rev-vdW-DF2 run on Sc3TaNb2C6 [C2/m], (010) surface, 9.5 Å film finished: density of states within about 0.2 eV of the Fermi level = 0.250 states/eV per atom
DFT (PBEsol) run on Ir3Co [I4/mmm] finished: density of states within about 0.2 eV of the Fermi level = 1.190 states/eV per atom, mean Fermi velocity = 4.254 10⁵ m/s, spin polarisation near the Fermi level = 2.27 %, largest spin moment on one atom = 1.010 μB
DFT (r2SCAN) run on Zr-Zn compound Zr₂Zn₃ [Fdd2], (1 1 0) surface, 7.7 Å thick film finished: density of states within about 0.2 eV of the Fermi level = 0.893 states/eV per atom
DFT (PBEsol) run on Rh3Ni4, (001) film, about 12 Å thick ({100} on the underlying cubic axes), with Ir for the outermost Rh (remark: doubtful) finished: density of states within about 0.2 eV of the Fermi level = 1.772 states/eV per atom, largest spin moment on one atom = 0.643 μB
DFT (r2SCAN) run on U-Hg compound UHg₂ [P6/mmm], (101̄1) surface, 9.8 Å thick film finished: density of states within about 0.2 eV of the Fermi level = 0.923 states/eV per atom, spin polarisation near the Fermi level = 19.33 %, largest spin moment on one atom = 2.371 μB
hybrid DFT (HSE06) run on As1 N1 Ti2(112̄0) [R3m], 9.4 Å thick film finished: density of states within about 0.2 eV of the Fermi level = 0.305 states/eV per atom
DFT (PBEsol) run on Fe, thin (0001)-oriented layer, ca. 8 Å thick finished: density of states within about 0.2 eV of the Fermi level = 1.476 states/eV per atom, spin polarisation near the Fermi level = 7.03 %, largest spin moment on one atom = 1.295 μB
hybrid DFT (HSE06) run on Ag-Zn-Al compound Ag₄Zn₅Al [P4/mmm], (1 1 0) surface, 7.9 Å thick film finished: density of states within about 0.2 eV of the Fermi level = 0.261 states/eV per atom
DFT (r2SCAN) run on kotulskite (PdTe) [P6₃/mmc] finished: density of states within about 0.2 eV of the Fermi level = 0.517 states/eV per atom, mean Fermi velocity = 5.781 10⁵ m/s
DFT (PBEsol) run on Ti-Pd-Ni compound Ti₂PdNi₂ [P4/mbm], (1 0 0) surface, 6.7 Å thick film finished: density of states within about 0.2 eV of the Fermi level = 1.034 states/eV per atom
DFT-LDA run on Zr-Ti-Ir-In compound Zr₂TiIr₂In₃ [Amm2], (0 1 0) surface, 19.3 Å thick film finished: density of states within about 0.2 eV of the Fermi level = 0.576 states/eV per atom
optB88-vdW run on Ag4ZnIn2 [C2/m], (100) surface, 17.4 Å film finished: density of states within about 0.2 eV of the Fermi level = 0.321 states/eV per atom
r2SCAN+SOC run on ZrInSn [Cmcm], (001) surface, 4.2 Å film (remark: doubtful) finished: density of states within about 0.2 eV of the Fermi level = 0.337 states/eV per atom
r2SCAN+SOC run on Ir-Cu compound Ir₄Cu [I4/m] finished: density of states within about 0.2 eV of the Fermi level = 0.875 states/eV per atom
DFT (PBEsol) run on O1 Se1 U1(1 0 0) [P4/nmm], 7.6 Å thick film (remark: doubtful) finished: density of states within about 0.2 eV of the Fermi level = 1.881 states/eV per atom, spin polarisation near the Fermi level = 99.53 %
vdW-DF run on TiNiSi2 [P4/nmm], (101) surface, 9.8 Å film finished: density of states within about 0.2 eV of the Fermi level = 0.686 states/eV per atom
DFT (r2SCAN) run on Bi2CuO4 [I4/mmm], (100) surface, 3.9 Å film finished: density of states within about 0.2 eV of the Fermi level = 0.208 states/eV per atom
hybrid DFT (HSE06) run on gold indium tin antimonide (AuIn₂Sn₂Sb) [R3̄m], (112̄0) surface, 10.7 Å thick film (remark: doubtful) finished: density of states within about 0.2 eV of the Fermi level = 0.444 states/eV per atom
TM run on Pd8Si2S [C2/m], (110) surface, 7.6 Å film (remark: doubtful: the cells may differ in a second way, such as a distortion that only some of them made, so their differences needn't come from the stated change) finished: density of states within about 0.2 eV of the Fermi level = 0.485 states/eV per atom
rVV10 run on ScRh3 [Pm-3m] finished: density of states within about 0.2 eV of the Fermi level = 0.899 states/eV per atom, mean Fermi velocity = 4.072 10⁵ m/s
hybrid DFT (HSE06) run on Ba-Pd-Au compound BaPd₂Au [R3̄m], (101̄0) surface, 5.3 Å thick film finished: density of states within about 0.2 eV of the Fermi level = 0.199 states/eV per atom
WC run on Sc-Ag-Sn compound ScAgSn [P6̄m2] finished: density of states within about 0.2 eV of the Fermi level = 0.572 states/eV per atom, mean Fermi velocity = 4.605 10⁵ m/s
r2SCAN+D3(BJ) run on La3ZnN [R-3c], (11-20) surface, 10.6 Å film finished: density of states within about 0.2 eV of the Fermi level = 0.761 states/eV per atom
DFT-LDA run on niobium sulfide (Nb₇S₁₂) [C2/m], 2D sheet, 2 layers thick finished: density of states within about 0.2 eV of the Fermi level = 0.561 states/eV per atom
hybrid DFT (HSE06) run on Nb-In compound Nb₈In [I4/mmm], (1 1 0) surface, 6.9 Å thick film finished: density of states within about 0.2 eV of the Fermi level = 1.099 states/eV per atom
hybrid DFT (HSE06) run on V7Ge [I4/mmm], (100) surface, 10.5 Å film finished: density of states within about 0.2 eV of the Fermi level = 0.821 states/eV per atom
DFT (PBEsol) run on Au-Ag compound AuAg₄, thin (101̄1)-oriented layer, approximately 10 Å thick, {733} in cubic notation, with indium replacing the outermost silver finished: density of states within about 0.2 eV of the Fermi level = 0.331 states/eV per atom
DFT-LDA run on Ga2PAs, (0001) film, about 13 Å thick, with In for the outermost Ga finished: density of states within about 0.2 eV of the Fermi level = 0.709 states/eV per atom
hybrid DFT (HSE06) run on YRh2B2C [I4/mmm], (100) surface, 7.5 Å film finished: density of states within about 0.2 eV of the Fermi level = 0.214 states/eV per atom
BEEF-vdW run on Nb-Al compound Nb₅Al [Cmmm], (0 1 0) surface, 6.8 Å thick film finished: density of states within about 0.2 eV of the Fermi level = 1.566 states/eV per atom
DFT (PBEsol) run on Ti-Ta-Nb compound Ti₂Ta₄Nb [P1̄] finished: density of states within about 0.2 eV of the Fermi level = 1.492 states/eV per atom, shear modulus (Hill average) = 47.24 GPa, Young's modulus (Hill average) = 129.9 GPa, Poisson's ratio (Hill average) = 0.374, longitudinal speed of sound in a polycrystal = 4.339 km/s, transverse speed of sound in a polycrystal = 1.944 km/s
SG4 run on Hf-Ni-Cu compound Hf₂Ni₃Cu₄ [C2/m], (0 0 1) surface, 6.0 Å thick film finished: density of states within about 0.2 eV of the Fermi level = 0.776 states/eV per atom